First-principles data

## tetragonal ScPt5P (space group P4/mmm), neutral scandium vacancy, 28-atom cell, from the pure elements
r2SCAN results
E_f: 5.28 eV

## tetragonal Co2PdAl3 (space group P4/mmm)
HSE06 results
remark: doubtful: it includes the strain energy of another functional's geometry
formation energy from the elements: -0.62 eV per atom

## hexagonal Gd3Ag3Si2Ge (space group P-62m)
r2SCAN results
cell volume per atom: 20.7 Å³/atom

## monoclinic LaAgSeTe (space group P21/c), neutral selenium-on-tellurium antisite defect, 32-atom cell
evGW@r2SCAN results
calculated largest spacing between adjacent energy levels near the Fermi level: 1.546 eV
calculated HOMO-LUMO gap: 1.546 eV

## orthorhombic Mg2Zn3Ga4(110) slab (space group Fmmm), 6.6 Å film
PBEsol results
remark: doubtful: the cells may differ in a second way, such as a distortion that only some of them made, so their differences needn't come from the stated change
specific surface energy: 0.83 J/m^2

## monoclinic CsTaP2O8 (space group C2/m)
HISS results
calculated largest spacing between adjacent energy levels near the Fermi level: 5.960 eV
calculated HOMO-LUMO gap: 5.960 eV

## SrMgIrO6 (space group P312), neutral Mg interstitial, 27-atom cell
r2SCAN results
largest atomic shift in the host crystal: 0.235 Å

## Cd3SbClI2 (space group Pm)
M08-HX results
calculated largest spacing between adjacent energy levels near the Fermi level: 3.358 eV
calculated HOMO-LUMO gap: 3.358 eV

## tetragonal MgTiCu4 (space group P4/mmm), neutral titanium-on-copper antisite defect (9-fold site), 24-atom cell
MS1 results
remark: doubtful
net μ_spin per cell: 4.511 Bohr magnetons

## rhombohedral Zr3N2(11-20) slab (space group R3m), 8.0 Å film
HISS results
density of states within about 0.2 eV of the Fermi energy: 0.405 states/eV per atom

## Nb5Te (space group Cmmm), neutral Nb vacancy (site 3 of 3), 24-atom cell, Nb-rich
PET-OMat-S (machine-learned potential) results
E_f: 2.46 eV

## cubic YIn3N4 (space group Pm-3m)
PBEsol results
remark: doubtful: the average over energy may be far from the value at the Fermi level itself, and can even change the other way
density of states within about 0.4 eV of the Fermi energy: 0.221 states/eV per atom

## trigonal Ba2Bi2Se5 (space group P-3m1), arsenic-on-selenium substitution (next to 3 Bi), 1 in 20
HSE06+D3(BJ) results
remark: doubtful
calculated largest spacing between adjacent energy levels near the Fermi level: 0.398 eV

## rhombohedral SnSi3CGe3(11-20) slab (space group R3m), 7.6 Å film
PET-OMat-S (machine-learned potential) results
specific surface energy: 1.07 J/m^2

## orthorhombic TiV5 (space group Cmmm)
PET-OMat-S (machine-learned potential) results
cell volume per atom: 14.0 Å³/atom

## cubic SrPd4In (space group F-43m)
BLYP results
density of states within about 0.4 eV of the Fermi energy: 0.440 states/eV per atom